First-principles data

## bare, unpassivated (101) surface of the anatase polymorph of TiO2, surface Ti atom (bonded to 5 O, and to Cl of the adsorbate; 0.8 Å below the adsorbate-free surface's top heavy atom; one of 2 alike) beside intact adsorbed MoOCl4, coverage 0.86 per nm²
r2SCAN ΔSCF on r2SCAN+rVV10 geometries results
remark: its lab check passed, but had no case like this; partly dissociated, with a bond stretched by over 18%; at best metastable, as a reacted form is lower; less sure for a transition metal in a compound
Ti 2p3/2 CLS relative to the substrate component: -0.13 eV
initial-state component of the Ti 2p3/2 binding energy shift with respect to the substrate line: -0.23 eV
Ti 2p3/2 final-state shift vs. the substrate line: 0.10 eV

## clean TiN(100) surface, surface Ti atom (bonded to H and 5 N; 0.1 Å above the adsorbate-free surface's top heavy atom) beside reacted HI (split into I (on Ti) and H (on Ti)), coverage 0.86 per nm²
RPBE ΔSCF on r2SCAN+rVV10 geometries results
remark: its lab check passed, but had no case like this; other products may be lower
Ti 2p3/2 CLS relative to the substrate component: 0.18 eV